{"formula": "reaction of [Mn(H₂O)₆]²⁺ with C₄H₄O₆²⁻ in water to give [Mn(C₄H₄O₆)(H₂O)₃] and 3 H₂O", "case": "ligand, in any protonation state: L-tartrate", "xc": "ωB97M-V/SMD//B3LYP-D4 with no outer waters", "remark": "this method missed its lab check; the method's mean absolute error on like measurements is 8.1 log units", "base-10 logarithm of the binding constant K at 25 °C": 9.9, "standard free energy of reaction (ΔG°_r, 25 °C) [kJ mol⁻¹]": -56.7}
{"formula": "ligand exchange in water (C₂H₈N₂ + [Co(H₂O)₆]³⁺ ⇌ [Co(C₂H₈N₂)(H₂O)₄]³⁺ + 2 H₂O)", "case": "ligand, in any protonation state: ethylenediamine", "xc": "r2SCAN-D4/SMD//B3LYP-D4 with 12 explicit outer waters", "remark": "the same calculation in ωB97M-V/SMD missed its lab check; the method's mean absolute error on like measurements is 1.9 log units; a structure keeps a stray imaginary mode", "base-10 logarithm of the binding constant K at 25 °C": 21.8}
{"formula": "the aqueous equilibrium [Pd(H2O)4]²⁺ + C3H4N2 ⇌ [Pd(C3H4N2)(H2O)3]²⁺ + H2O", "case": "ligand, in any protonation state: pyrazole", "xc": "PBE0-D3(BJ)/SMD//B3LYP-D4 with no outer waters", "remark": "the same calculation in ωB97M-V/SMD missed its lab check; the method's mean absolute error on like measurements is 8.8 log units", "base-10 logarithm of the binding constant K at 25 °C": 11.5}
{"formula": "the aqueous equilibrium [Ga(H2O)6]³⁺ + C2H4O7P2⁴⁻ ⇌ [Ga(C2H5O7P2)(OH)(H2O)2]⁻ + 3 H2O", "case": "ligand, in any protonation state: 1-hydroxyethane-1,1-diphosphonate", "xc": "r2SCAN-D4/SMD//B3LYP-D4 with 12 explicit outer waters", "remark": "the same calculation in ωB97M-V/SMD missed its lab check; the method's mean absolute error on like measurements is 1.9 log units", "base-10 logarithm of the binding constant K at 25 °C": 15.3}
{"formula": "aqueous complexation reaction [Ru(NH₃)₂(H₂O)₄]3+ + NH₃ = [Ru(NH₃)₃(H₂O)₃]3+ + H₂O", "xc": "PBE0-D3(BJ)/SMD//B3LYP-D4 with 12 explicit outer waters", "remark": "the same calculation in ωB97M-V/SMD missed its lab check; the method's mean absolute error on like measurements is 2.2 log units", "base-10 logarithm of the binding constant K at 25 °C": 5.3}
{"formula": "the aqueous equilibrium [Sn(H2O)5]²⁺ + C3H4N2 ⇌ [Sn(C3H4N2)(H2O)3]²⁺ + 2 H2O", "case": "ligand, in any protonation state: pyrazole", "xc": "ωB97M-V/SMD//B3LYP-D4 with no outer waters", "remark": "this method missed its lab check; the method's mean absolute error on like measurements is 8.1 log units", "base-10 logarithm of the binding constant K at 25 °C": 2.0, "standard free energy of reaction (ΔG°_r, 25 °C) [kJ mol⁻¹]": -11.2}
{"formula": "the aqueous equilibrium [Fe(H2O)6]²⁺ + C3H2O4²⁻ ⇌ [Fe(C3H2O4)(H2O)4] + 2 H2O", "case": "ligand, in any protonation state: malonate", "xc": "LC-ωPBE-D3(BJ)/SMD//B3LYP-D4 with no outer waters", "remark": "the same calculation in ωB97M-V/SMD missed its lab check; the method's mean absolute error on like measurements is 8.8 log units", "base-10 logarithm of the binding constant K at 25 °C": 13.2}
{"formula": "[Ag(H₂O)₅]⁺(aq) + CN⁻(aq) ⇌ [Ag(CN)(H₂O)₂](aq) + 3 H₂O", "case": "ligand, in any protonation state: cyanide", "xc": "LC-ωPBE-D3(BJ)/SMD//B3LYP-D4 with no outer waters", "remark": "the same calculation in ωB97M-V/SMD missed its lab check; the method's mean absolute error on like measurements is 8.8 log units; a structure keeps a stray imaginary mode", "base-10 logarithm of the binding constant K at 25 °C": 20.7}
{"formula": "reaction of [Cu(H₂O)₆]²⁺ with HPO₄²⁻ in water to give [Cu(HPO₄)(H₂O)₄] and 2 H₂O", "case": "ligand, in any protonation state: phosphate", "xc": "ωB97M-V/SMD//B3LYP-D4 with 12 explicit outer waters", "remark": "this method missed its lab check; the method's mean absolute error on like measurements is 1.8 log units", "base-10 logarithm of the binding constant K at 25 °C": 6.8, "standard free energy of reaction (ΔG°_r, 25 °C) [kJ mol⁻¹]": -38.7}
{"formula": "[Ce(HO₂)(H₂O)₆]²⁺ + HO₂⁻ = [Ce(HO₂)₂(H₂O)₅]⁺ + H₂O (aqueous)", "case": "ligand, in any protonation state: peroxide", "xc": "r2SCAN-D4/SMD//B3LYP-D4 with no outer waters", "remark": "the same calculation in ωB97M-V/SMD missed its lab check; the method's mean absolute error on like measurements is 8.8 log units; Ce's f orbital was held fixed, which can move it by several kJ/mol", "base-10 logarithm of the binding constant K at 25 °C": 11.5}
{"formula": "aqueous complexation reaction [Au(NH₃)(H₂O)₃]3+ + NH₃ = [Au(NH₃)₂(H₂O)₂]3+ + H₂O", "xc": "r2SCAN-D4/SMD//B3LYP-D4 with no outer waters", "remark": "the same calculation in ωB97M-V/SMD missed its lab check; the method's mean absolute error on like measurements is 8.8 log units", "base-10 logarithm of the binding constant K at 25 °C": 20.3}
{"formula": "the aqueous equilibrium [Mn(H2O)6]²⁺ + HO2⁻ ⇌ [Mn(HO2)(H2O)5]⁺ + H2O", "case": "ligand, in any protonation state: peroxide", "xc": "ωB97M-V/SMD//B3LYP-D4 with 12 explicit outer waters", "remark": "this method missed its lab check; the method's mean absolute error on like measurements is 1.8 log units", "base-10 logarithm of the binding constant K at 25 °C": 3.3, "standard free energy of reaction (ΔG°_r, 25 °C) [kJ mol⁻¹]": -18.7}
{"formula": "the aqueous equilibrium [Zn(H2O)6]²⁺ + NCS⁻ ⇌ [Zn(NCS)(H2O)5]⁺ + H2O", "case": "ligand, in any protonation state: thiocyanate", "xc": "ωB97M-V/SMD//B3LYP-D4 with no outer waters", "remark": "this method missed its lab check; the method's mean absolute error on like measurements is 8.1 log units", "base-10 logarithm of the binding constant K at 25 °C": 5.1, "standard free energy of reaction (ΔG°_r, 25 °C) [kJ mol⁻¹]": -29.3}
{"formula": "aqueous complexation reaction [Ga(NH₃)₅(H₂O)]3+ + NH₃ = [Ga(NH₃)₆]3+ + H₂O", "xc": "ωB97M-V/SMD//B3LYP-D4 with 12 explicit outer waters plus a DLPNO-CCSD(T) correction found without them", "remark": "the same calculation in ωB97M-V/SMD missed its lab check; the method's mean absolute error on like measurements is 2.3 log units", "base-10 logarithm of the binding constant K at 25 °C": 3.1}
{"formula": "complex formation step Ca(H₂O)₈²⁺ + Cl⁻ ⇄ CaCl(H₂O)₆⁺ + 2 H₂O in aqueous medium", "xc": "PBE0-D3(BJ)/SMD//B3LYP-D4 with 12 explicit outer waters", "remark": "the same calculation in ωB97M-V/SMD missed its lab check; the method's mean absolute error on like measurements is 2.2 log units", "base-10 logarithm of the binding constant K at 25 °C": 0.3}
{"formula": "[Ce(HO₂)₂(H₂O)₅]⁺(aq) + HO₂⁻(aq) ⇌ [Ce(HO₂)₃(H₂O)₃](aq) + 2 H₂O", "case": "ligand, in any protonation state: peroxide", "xc": "LC-ωPBE-D3(BJ)/SMD//B3LYP-D4 with no outer waters", "remark": "the same calculation in ωB97M-V/SMD missed its lab check; the method's mean absolute error on like measurements is 8.8 log units", "base-10 logarithm of the binding constant K at 25 °C": 10.0}
{"formula": "reaction of [Cu(H₂O)₆]²⁺ with CO₃²⁻ in water to give [Cu(CO₃)(H₂O)₄] and 2 H₂O", "case": "ligand, in any protonation state: carbonate", "xc": "ωB97M-V/SMD//B3LYP-D4 with no outer waters", "remark": "this method missed its lab check; the method's mean absolute error on like measurements is 8.1 log units", "base-10 logarithm of the binding constant K at 25 °C": 22.4, "standard free energy of reaction (ΔG°_r, 25 °C) [kJ mol⁻¹]": -127.6}
{"formula": "aqueous ligand substitution [CrF₅(H₂O)]²⁻ + F⁻ → [CrF₆]³⁻ + H₂O", "xc": "LC-ωPBE-D3(BJ)/SMD//B3LYP-D4 with no outer waters", "remark": "the same calculation in ωB97M-V/SMD missed its lab check; the method's mean absolute error on like measurements is 8.8 log units", "base-10 logarithm of the binding constant K at 25 °C": 6.3}
{"formula": "aqueous-phase ligand exchange between [BiF₃(H₂O)₂] and F⁻ yielding [BiF₄(H₂O)]⁻ + H₂O", "xc": "DLPNO-CCSD(T)/CBS//B3LYP-D4 plus ωB97M-V/SMD solvation with no outer waters", "remark": "the same calculation in ωB97M-V/SMD missed its lab check; the method's mean absolute error on like measurements is 9.5 log units", "base-10 logarithm of the binding constant K at 25 °C": 12.9}
{"formula": "reaction of [Ni(H₂O)₆]²⁺ with C₆H₄O₂²⁻ in water to give [Ni(C₆H₄O₂)(H₂O)₄] and 2 H₂O", "case": "ligand, in any protonation state: catecholate", "xc": "r2SCAN-D4/SMD//B3LYP-D4 with no outer waters", "remark": "the same calculation in ωB97M-V/SMD missed its lab check; the method's mean absolute error on like measurements is 8.8 log units; a structure keeps a stray imaginary mode", "base-10 logarithm of the binding constant K at 25 °C": 26.1}
{"formula": "ligand exchange [Cu(H₂O)₆]²⁺ + C₃H₆NO₂⁻ ⇄ [Cu(C₃H₆NO₂)(H₂O)₃]⁺ + 3 H₂O in aqueous medium", "case": "ligand, in any protonation state: L-alaninate", "xc": "PBE0-D3(BJ)/SMD//B3LYP-D4 with 12 explicit outer waters", "remark": "the same calculation in ωB97M-V/SMD missed its lab check; the method's mean absolute error on like measurements is 2.2 log units", "base-10 logarithm of the binding constant K at 25 °C": 12.7}
{"formula": "ligand exchange [Mn(H₂O)₆]²⁺ + C₅H₇O₂⁻ ⇄ [Mn(C₅H₇O₂)(H₂O)₄]⁺ + 2 H₂O in aqueous medium", "case": "ligand, in any protonation state: acetylacetonate", "xc": "ωB97M-V/SMD//B3LYP-D4 with 12 explicit outer waters", "remark": "this method missed its lab check; the method's mean absolute error on like measurements is 1.8 log units", "base-10 logarithm of the binding constant K at 25 °C": 7.4, "standard free energy of reaction (ΔG°_r, 25 °C) [kJ mol⁻¹]": -42.5}
{"formula": "[Co(H₂O)₆]²⁺ + C₄H₄O₄²⁻ = [Co(C₄H₄O₄)(H₂O)₅] + H₂O (aqueous)", "case": "ligand, in any protonation state: succinate", "xc": "r2SCAN-D4/SMD//B3LYP-D4 with no outer waters", "remark": "the same calculation in ωB97M-V/SMD missed its lab check; the method's mean absolute error on like measurements is 8.8 log units", "base-10 logarithm of the binding constant K at 25 °C": 14.4}
{"formula": "the aqueous equilibrium [MoF5(H2O)] + F⁻ ⇌ [MoF6]⁻ + H2O", "xc": "LC-ωPBE-D3(BJ)/SMD//B3LYP-D4 with no outer waters", "remark": "the same calculation in ωB97M-V/SMD missed its lab check; the method's mean absolute error on like measurements is 8.8 log units", "base-10 logarithm of the binding constant K at 25 °C": 23.6}